DFT-LDA predicts that PdBa3O4 [I4/mmm] has a median energy of optical excitations of 5.871 eV. TASK predicts that NaSbS2 [C2/m] has a median energy of optical excitations of 4.776 eV.